Formula, Symmetry, System, Method, Remark, ω_max(Γ) [1/cm]
Mg3CdTeS3, R3m, +0.5% uniaxial strain along [11-20], DFT (PBEsol), without LO-TO splitting, 319
Ge1 Ta1, I4_1md, -, HSE12s, without LO-TO splitting, 264
ordered FeAl1.5Ga0.5, C2, -0.5% equibiaxial strain in (001), CHGNet 0.3.0 (machine-learned potential), without LO-TO splitting, 370
Ge1 Sc2 Te1, R-3m, -, PET-MAD-S 1.6 (machine-learned potential), without LO-TO splitting, 250
Hf1 Lu3 Pd4, Cm, "ε = +1.6% along [001], all other strain components zero", r2SCAN meta-GGA, without LO-TO splitting, 156
H2 O6 P2 Zr1, P-3m1, -, DFT-LDA, without LO-TO splitting, 2436
Ge3 Rh1 Sr1, I4mm, at 5 GPa, r2SCAN meta-GGA, without LO-TO splitting, 258
O1 Rb6 Te2, P-3m1, -, r²SCAN+D3(BJ)-ATM, without LO-TO splitting, 268
Al1 Co2 Ni1, P4/mmm, -, DFT-LDA, without LO-TO splitting, 367
ordered Mg0.5Zn0.5S0.5Se0.5, Pmm2, at 1 GPa, DFT (PBEsol), without LO-TO splitting, 353
Al1 Mg3 N3, P4/mmm, -, DFT (PBEsol), without LO-TO splitting, 947
IO2F, Cc, -, HSE06+D3(BJ), doubtful: it relaxed to a cell whose proportions differ from the given one's by over 8%; without LO-TO splitting, 921